PBE gives the (010) facet of NbW (space group Cmmm, No. 65) (20.5 Å film) a ⟨d_NN⟩ of 2.769 Å, an extent of the slab's atomic coordinates along the surface normal of 18.29 Å and a minimum interatomic distance of 2.681 Å.
PW91 gives the (101) facet of CoNiSi4 (space group P4/mmm, No. 123) (12.4 Å film) an average DOS within approximately ±0.2 eV of the Fermi level of 0.274 states/eV per atom.
PBE0@PBE gives the (010) facet of Mg2ZnO3 (space group Immm, No. 71) (4.3 Å film) a calculated lowest direct band-gap energy E_dir of 4.659 eV.
HSE06 predicts that the (110) facet of 3C-SiC (space group F-43m, No. 216) (9.3 Å film, hydrogen-capped) has an E_vac − E_CBM of 2.75 eV.
PBEsol gives Pd2Co3 (space group C2/m, No. 12) an average volume per atom of 12.3 Å^3/atom.
LDA gives Hf5Si3 (space group P6_3/mcm, No. 193) an average DOS within approximately ±0.4 eV of the Fermi level of 0.501 states/eV per atom.
AM05 predicts that the (001) facet of ordered Zr0.5Ti0.5O2 (space group C2/m, No. 12) (12.9 Å film) (remark: doubtful: it includes the strain energy of another functional's geometry) has a specific surface energy of 1.17 J/m^2.
When InSb (phase not stated) is measured, the electron affinity is 4.59 eV (77 K). PBE predicts that the (001) facet of InSb (space group Pa-3, No. 205) (4.0 Å film) has an E_vac − E_CBM of 3.71 eV.
rev-vdW-DF2 predicts that Mo4S3Te4Se (space group Pm) has a mean interatomic distance between tellurium and its 3 nearest neighbouring atoms of 2.721 Å and a mean interatomic distance between selenium and its 3 nearest neighbouring atoms of 2.555 Å.
PBE gives the (100) facet of NbWMo (space group Fmm2, No. 42) (8.0 Å film) a vacuum work function of 4.03 eV.
HSE06 predicts that the (010) facet of BiSc2N3 (space group Immm, No. 71) (9.6 Å film) has a VBM depth below vacuum of 4.07 eV.
AM05 predicts that the (010) surface of HfTiSi4 (space group Amm2) (3.6 Å film) has a vacuum work function of 4.14 eV.